Simulation summary

Formula & Symmetry & Case & Functional & Cell volume per atom [Å³/atom] \\
\hline
CsRbIrCl₄Br₂ & I4̄m2, No. 119 & (001) in-plane biaxial strain of +2.4% & r²SCAN & 30.7 \\